| Compound | Space group | System | Method | Remark | Result |
|---|---|---|---|---|---|
| orthorhombic MgCuAs | Pnma | (410) surface | RPBE | - | RPBE adsorption energy of O 0.196 eV; energy of adsorption of OOH (GGA-RPBE) 3.17 eV; ΔE(*O) − ΔE(*OOH) (GGA-RPBE) -2.97 eV |
| BiPt2Te3 | P-3m1 | (0001) surface | RPBE | relaxed again to a volume 9% larger than its try's | RPBE adsorption energy of O 1.695 eV; energy of adsorption of OOH (GGA-RPBE) 3.78 eV; ΔE(*O) − ΔE(*OOH) (GGA-RPBE) -2.09 eV |
| NbW | Cmmm | - | RPBE | - | RPBE adsorption energy of O -1.81 eV |
| tetragonal SrRh₄Sb₂ | P4₂/mnm | - | RPBE | - | RPBE adsorption energy of O -0.23 eV; RPBE adsorption energy of N -0.06 eV |
| cubic zirconium carbide | - | (100) surface, slab: large | RPBE | - | RPBE adsorption energy of O -0.06 eV; energy of adsorption of OH (GGA-RPBE) 0.15 eV; ΔE(*O) − ΔE(*OH) (GGA-RPBE) -0.21 eV |
| tetragonal LuNbSi | P4/nmm | (102) surface, slab: large | RPBE | - | RPBE adsorption energy of O -2.875 eV |
| γ-TiCu | - | (110) surface | RPBE | - | RPBE adsorption energy of O -2.22 eV |
| orthorhombic CdHf₂N₃ | Pnma | (010) surface, slab: large | RPBE | - | RPBE adsorption energy of O -1.00 eV |
| Hf2Nb2C3 | R-3m | (0001) surface, slab: large | RPBE | - | RPBE adsorption energy of O -1.997 eV |
| monoclinic Fe₃Pd₈ | C2/m | (113) surface | RPBE | - | RPBE adsorption energy of O 0.80 eV |
| CsCl-type YAl | - | (110) surface | RPBE | - | RPBE adsorption energy of O -2.358 eV |
| δ-NbNi₃ | - | (001) surface | RPBE | - | RPBE adsorption energy of O -0.75 eV; energy of adsorption of OH (GGA-RPBE) -0.40 eV; ΔE(*O) − ΔE(*OH) (GGA-RPBE) -0.36 eV |
| tetragonal TaNb₈ | I4/mmm | (110) surface | RPBE | - | RPBE adsorption energy of O -2.056 eV |
| hexagonal TiNb₂AlB₈ | P6/mmm | (0001) surface | RPBE | - | RPBE adsorption energy of O -1.17 eV |
| tetragonal HfCu | P4/nmm | (001) surface | RPBE | - | RPBE adsorption energy of O -1.06 eV |
| CeNi5B2 | Immm | - | RPBE | - | RPBE adsorption energy of O -1.42 eV; RPBE adsorption energy of C 1.98 eV; carbon adsorption energy minus oxygen adsorption energy calculated with the RPBE functional 3.40 eV |